formula & space group & case & method & remark & result \\
\hline
NaMnSi$_{2}$O$_{6}$(110) surface & No. 15 & 12.6 Å thick film & HISS & - & magnetic moment per atom 0.40 μ_B/atom \\
platinum(II,IV) oxide(111) surface & No. 223 & 8.1 Å thick film & HSE03 & doubtful: it includes the strain energy of another functional's geometry & surface energy per unit area 1.82 J/m^2 \\